Calculated properties

formula	system	method	remark	result
α-cristobalite SiO2(101) surface with 4.9 single silanol groups per nm²	N atom (in C4H13N2Si; bonded to 2 C and Si) of the adsorbed product of the step O-H* + SiH(NMe2)3 → O-SiH(NMe2)2* + HNMe2, adsorption density 0.61 nm⁻²	r2SCAN ΔSCF on r2SCAN+rVV10 geometries	its lab check passed, but had no case like this; the product may have lower forms	N 1s XPS binding energy referred to the vacuum level of the surface before adsorption and calibrated to a single measured peak 404.25 eV
bare β-Si3N4(0001)	surface N atom (bonded to H and 2 Si; 0.3 Å below the adsorbate-free surface's top heavy atom) beside reacted SiMe3Cl (split into C3H8Si (on N and Si), H (on N) and Cl (on Si)), coverage 0.67 per nm²	r2SCAN ΔSCF on r2SCAN+rVV10 geometries	its lab check passed, but had no case like this; the surface is metastable, as it has a lower form; other products may be lower	N 1s XPS binding energy referred to the vacuum level of the surface before adsorption and calibrated to a single measured peak 404.21 eV; N 1s chemical shift referenced to the substrate's own N 1s line 1.58 eV; N 1s CLS in the initial-state approximation, relative to the substrate peak 1.28 eV; final-state contribution to the N 1s core-level shift relative to the substrate peak 0.30 eV